BaS3 [P-421m, No. 113] / r2SCAN / magnetization M: 0.00 μ_B/atom